DFT results

According to r²SCAN, polar orthorhombic (Pca21) Hf0.5Zr0.5O2 with Al on 6.25% of the cation sites and Ta on 6.25% of the cation sites ((001) film at 0% biaxial strain, one quasi-random Hf14Zr14Al2Ta2O64 cell, single domain, axis 1 the long one and 3 along the polarization as counted from fluorite) (remark: not checked against measurements) has a clamped-film piezoelectric coefficient d33,f along the film normal of -4.21 pm/V.
At the r²SCAN level, polar orthorhombic (Pca21) Hf0.5Zr0.5O2 with Sn on 6.25% of the cation sites ((111) film at -2% biaxial strain, one quasi-random Hf15Zr15Sn2O64 cell, single domain, axis 1 the long one and 3 along the polarization as counted from fluorite) (remark: not checked against measurements) shows a clamped-film piezoelectric coefficient d33,f along the film normal of -3.48 pm/V.
According to LDA, wurtzite GaN with Ca on 16.7% of the cation sites and Zr on 16.7% of the cation sites ((0001) film at 0% biaxial strain, one quasi-random Ga32Ca8Zr8N48 cell, single domain) (remark: the same calculation in r2SCAN+rVV10 missed its lab check) has a clamped-film piezoelectric coefficient d33,f along the film normal of 7.60 pm/V.